We ran r2SCAN meta-GGA on Y5La3O12 [P1] (remark: signs depend on the cell's orientation) and found that its r11^ion is 0.31 pm/V, its r43^ion is -0.20 pm/V, its r22^ion is 0.21 pm/V, its r32^ion is -0.10 pm/V, its r13^ion is 0.17 pm/V and its r53^ion is -0.11 pm/V.
When Al3DyCl12 [P3112] is calculated with r2SCAN and r2SCAN+rVV10 (remark: signs depend on the cell's orientation), the r41^ion is 0.27 pm/V and the r22^ion is 0.08 pm/V.